## La6MgIn in Fm-3m
r²SCAN results
net magnetic moment μ: 0.00 μ_B/atom

## tetragonal Li₃Ti₄O₈ in P4̄m2
r²SCAN results
remark: the magnetic order is undecided
net magnetic moment μ: 0.01 μ_B/atom

## tetragonal ZnSiAs₂ in P4̄m2
r2SCAN+rVV10 results
net magnetic moment μ: 0.00 μ_B/atom

## anti-bixbyite Be₃P₂
HSE06 results
net magnetic moment μ: 0.00 μ_B/atom

## orthorhombic ZnAs₂ in Pna2₁
r²SCAN results
net magnetic moment μ: 0.00 μ_B/atom

## RhSCl in P63mc
vdW-DF-cx results
net magnetic moment μ: 0.00 μ_B/atom

## Hf5Nb2N7 in P-1
r²SCAN results
net magnetic moment μ: 0.00 μ_B/atom

## Tl2PdAs4Se6S2 in P-1
r2SCAN+rVV10 results
net magnetic moment μ: 0.00 μ_B/atom

## orthorhombic Ca₂Ir₂Ge in Immm
r²SCAN results
net magnetic moment μ: 0.00 μ_B/atom

## Ta3Sb in Pm-3n
PBEsol results
net magnetic moment μ: 0.00 μ_B/atom

## HfTi2O6 in P42/mnm
HSE06 results
net magnetic moment μ: 0.00 μ_B/atom

## BaLaNbVO6 in P-421m
r²SCAN results
net magnetic moment μ: 0.00 μ_B/atom

## rhombohedral La₄PtCSe₂ in R3̄m
r²SCAN results
net magnetic moment μ: 0.00 μ_B/atom

## orthorhombic TiGe₇O₁₆ in Fmmm
r²SCAN results
net magnetic moment μ: 0.00 μ_B/atom

## K2YO2 in P-3m1
r²SCAN results
net magnetic moment μ: 0.00 μ_B/atom

## hexagonal ordered Mg₀.₂₅Zn₀.₇₅O in P6₃mc
r²SCAN results
net magnetic moment μ: 0.00 μ_B/atom

## PtAl3O6H2 in P-3m1
r²SCAN results
net magnetic moment μ: 0.00 μ_B/atom

## rhombohedral Zr₂CoNiGeSb in R3m
r²SCAN results
net magnetic moment μ: 0.00 μ_B/atom

## orthorhombic CsTl₃Mn₂Sn₂Te₈ in P222
r2SCAN+rVV10 results
net magnetic moment μ: 0.00 μ_B/atom

## rhombohedral BaSn₂WO₆ in R3̄
r²SCAN results
net magnetic moment μ: 0.00 μ_B/atom

## monoclinic MnCo₄In₁₁ in P2/m
r²SCAN results
remark: the magnetic order is undecided
net magnetic moment μ: 0.39 μ_B/atom

## tetragonal Li₂Ba₂GeSbS₂ in P4̄m2
vdW-DF3-opt2 results
net magnetic moment μ: 0.00 μ_B/atom

## hexagonal BaAs in P6̄2m
r2SCAN+rVV10 results
net magnetic moment μ: 0.00 μ_B/atom

## rhombohedral Cs₂NaAs₃O₉ in R3
r²SCAN results
net magnetic moment μ: 0.00 μ_B/atom

## monoclinic TiV₂C₃ in P2₁/m
r²SCAN results
net magnetic moment μ: 0.00 μ_B/atom

## cubic Ni₂BeGa in Fm3̄m
r²SCAN results
net magnetic moment μ: 0.00 μ_B/atom

## cubic AgIn in Pm3̄m
r2SCAN+rVV10 results
net magnetic moment μ: 0.00 μ_B/atom

## rhombohedral HfWN₃ in R3̄
PBEsol results
net magnetic moment μ: 0.00 μ_B/atom

## tetragonal NdOBr in P4/nmm
r2SCAN+rVV10 results
remark: 4f moments left out
net magnetic moment μ: 0.00 μ_B/atom

## monoclinic Ca₂Ti₃O₈ in C2/m
HSE06 results
net magnetic moment μ: 0.00 μ_B/atom

## CdInTe2 in R-3m
r²SCAN results
net magnetic moment μ: 0.00 μ_B/atom

## hexagonal MoRuP₂ in P6₃/mmc
r²SCAN results
net magnetic moment μ: 0.00 μ_B/atom